Calculated properties

[r²SCAN] amorphous phase of In-Ga-Zn-O with 2:1:2 cation stoichiometry, 91 O atoms, melt-quench model no. 5, without defects (remark: not checked against measurements; a learned potential made the glass): mean initial-state O 1s binding-energy shift (of the 3 bonded to 2 Ga and 1 Zn, relative to the mean of all) = 0.23 eV, mean initial-state O 1s binding-energy shift (of the 3 bonded to 1 Ga and 2 Zn, relative to the mean of all) = 0.00 eV, mean initial-state O 1s binding-energy shift (of the 3 bonded to 1 Ga and 3 Zn, relative to the mean of all) = 0.07 eV, mean initial-state O 1s binding-energy shift (of the 7 bonded to 2 In and 1 Ga, relative to the mean of all) = -0.12 eV, mean initial-state O 1s binding-energy shift (of the 7 bonded to 2 In, 1 Ga and 1 Zn, relative to the mean of all) = -0.08 eV, mean initial-state O 1s binding-energy shift (of the 6 bonded to 2 In and 1 Zn, relative to the mean of all) = -0.42 eV